A Ni dopant on a Fe site in ZnAuFe [P4/nmm] (substitution level 1/8) was studied in AM05 (remark: doubtful: it includes the strain energy of another functional's geometry), where its ΔE_sub equals -0.44 eV.
Within PBEsol, the (100) surface of CoPTe [Pmn2₁] (thickness t = 9.0 Å) is found to have an electronic DOS in a window of about ±0.2 eV centered on the Fermi energy of 0.591 states/eV per atom.
A neutral C vacancy in MnCO₃ [P2/c] (40-atom simulation cell) was studied in LC-ωPBE (remark: not the ground state), where its net spin magnetic moment per cell equals 36 μ_B and its maximum atom-resolved spin moment equals 4.627 μ_B.
Within HSE06, a (001) film of La₄GeSb (thickness ≈ 9 Å, indices referred to the ordered cell) is found to have a vacuum work function of 3.49 eV.
Within PBEsol, an Ag dopant on a Pd site in Cu₃Ni₄Pd [P2/c] (substitution level 1/4) is found to have an electronic DOS in a window of about ±0.4 eV centered on the Fermi energy of 1.227 states/eV per atom, a net spin magnetic moment per cell of 6.949 μ_B and a maximum atom-resolved spin moment of 0.475 μ_B.
Within sX-LDA, the (100) surface of Na2CdSnS4 [I-4] (6.4 Å film) is found to have a theoretical band gap of 2.67 eV.
Within r²SCAN+SOC, YB4 [P4/mbm] is found to have an electronic DOS in a window of about ±0.4 eV centered on the Fermi energy of 0.111 states/eV per atom.
The (11-20) surface of PtRu [P-6m2] (thickness t = 5.5 Å) was studied in SevenNet-l3i5 (machine-learned potential), where its specific surface energy equals 1.82 J m⁻².
An Y dopant on a Ti site in 1T-TiSe₂ (substitution level 1/9) was studied in r²SCAN+rVV10, where its electronic DOS in a window of about ±0.4 eV centered on the Fermi energy equals 0.202 states/eV per atom.
A neutral Sb-on-Co antisite defect in CoFeTi₂Sb₂ [R3m] (24-atom simulation cell) was studied in r²SCAN+rVV10, where its electronic DOS in a window of about ±0.4 eV centered on the Fermi energy equals 0.325 states/eV per atom, its net spin magnetic moment per cell equals 0.000 μ_B and its maximum atom-resolved spin moment equals 0.000 μ_B.
SrCa3Pt2Cu2Al8 [Cm] was studied in r²SCAN+SOC, where its electronic DOS in a window of about ±0.4 eV centered on the Fermi energy equals 0.376 states/eV per atom.
Within PBEsol, Zn₄YMg [P6/mmm] is found to have an electronic DOS in a window of about ±0.4 eV centered on the Fermi energy of 0.435 states/eV per atom.
Within r²SCAN+D3(BJ), a sheet of AgNCO [P2₁/m] (3-layer slab) is found to have a VBM depth below vacuum of 7.52 eV.
Cu substituting for Mo in wolframite-type NiMoO4 [P2/c] (1 in 4) was studied in r²SCAN+rVV10 (remark: not the ground state; doubtful: the moment doesn't fit the electron count, so bands are partly filled on this k-mesh), where its net spin magnetic moment per cell equals 5.783 μ_B and its maximum atom-resolved spin moment equals 1.318 μ_B.
Ru₃Co₃Ge₂Si [P-62m] was studied in optB88-vdW (remark: doubtful: it includes the strain energy of another functional's geometry), where its energy of mixing ΔE_mix (reference states: Ru₆Ge₂Si and Co₆Ge₂Si, both in space group P-62m) equals 10.38 meV/atom.
A neutral Au-on-Al antisite defect in AlAu₃Pd₄ [I4/mmm] (32-atom cell, μi = μi(pure element)) was studied in r²SCAN+SOC (remark: doubtful: it includes the strain energy of another functional's geometry), where its defect formation energy equals 2.13 eV.
An Au dopant on a Rh site in Ni₂RhIr [I-4m2] (substitution level 1/9) was studied in HSE12, where its electronic DOS in a window of about ±0.4 eV centered on the Fermi energy equals 0.625 states/eV per atom.
In substituting for Sb in Sc6Sb2P [P-62m] (8.33% In) was studied in PBEsol, where its electronic DOS in a window of about ±0.4 eV centered on the Fermi energy equals 1.214 states/eV per atom.
Within LDA, a neutral Mg-on-Hf antisite defect in HfY₂MgO₆ [R3] (40-atom cell, μi = μi(pure element)) (remark: doubtful: it includes the strain energy of another functional's geometry) is found to have a defect formation energy of 8.04 eV.
A sheet of Pd₂CrO₆ [C2/m] (1-layer-thick film) was studied in HISS, where its maximum atom-resolved spin moment equals 1.833 μ_B.
Experimentally, AgCl (Fm-3m) has an electron affinity of 3 eV. The (001) surface of rock-salt AgCl [Fm-3m] (thickness t = 10.9 Å) was studied in PBE0@PBE, where its electron affinity (EA) equals 3.78 eV.
Within MACE-MPA-0 (machine-learned potential), Hf substituting for Ca in CaAgCu4 [F-43m] (1 in 4) is found to have a ΔE_sub of 0.02 eV.
Within PBEsol, the (100) surface of Mg4AgCu [I422] (9.7 Å film) is found to have a vacuum work function of 3.52 eV.
The (10-10) surface of β-Cr2N [P-31m] (12.3 Å film) was studied in PBEsol, where its electronic DOS in a window of about ±0.2 eV centered on the Fermi energy equals 0.955 states/eV per atom.
A neutral Pd-on-Ge antisite defect (next to 6 Nb and 3 Pd) in PdNbGe [P-62m] (27-atom cell, μi = μi(pure element)) was studied in PBEsol, where its defect formation energy equals 1.38 eV.
Within PBEsol, MoCoGa [I4mm] is found to have an electronic DOS in a window of about ±0.4 eV centered on the Fermi energy of 0.691 states/eV per atom, a spin polarization near the Fermi level of 5.50 % and a maximum atom-resolved spin moment of 0.230 μ_B.
A neutral W interstitial in ZrWN2 [P-6m2] (32-atom cell) was studied in r2SCAN, where its electronic DOS in a window of about ±0.4 eV centered on the Fermi energy equals 0.375 states/eV per atom.
A neutral Se-on-Mo antisite defect (site 2 of 3) in ordered MoS₁.₅Se₀.₅ [P-6m2] (36-atom simulation cell) was studied in GFN1-xTB (tight binding) (remark: doubtful: it relaxed to a cell whose proportions differ from the given one's by over 8%), where its theoretical ε(lowest unoccupied) − ε(highest occupied) equals 0.037 eV.
A neutral Sb vacancy (site 3 of 10) in InAl9Sb10 [P1] (40-atom cell, from the pure elements) was studied in OFR2 (remark: doubtful: it includes the strain energy of another functional's geometry), where its defect formation energy equals 3.40 eV.
As measured, ZnSe (zincblende, F-43m) has a bulk modulus of 64.7 GPa (low-temperature limit). ZnSe [Fm-3m] was studied in r2SCAN, where its compression modulus equals 81 GPa.
ordered Mg₀.₂₅Cd₀.₇₅S₀.₂₅Te₀.₇₅ [R3m] was studied in HSE06, where its theoretical minimum direct band gap equals 1.343 eV.
Co2PtNi2 [C2/m] was studied in HSEsol, where its theoretical band gap equals 0.00 eV.